Calculated properties

Compound; Space group; Case; Theory; Result
AuYLaSi3; Fmmm, #69; substitutional Ca impurity at the La site, 1/4 substitution; r2SCAN; "unit-cell edge length a 8.216 Å; unit-cell parameter b 8.611 Å; c-axis length 14.26 Å; avg. dopant–NN distance (12 neighbors) 3.181 Å; per-atom volume change ΔV/V0 -0.793 %"
K2PtC6N6; P-31m; Ga substituting for C, 1 in 18; PBEsol; "unit-cell edge length a 7.441 Å; c-axis length 6.798 Å; ⟨dNN⟩ at the dopant site 1.756 Å; per-atom volume change ΔV/V0 2.200 %"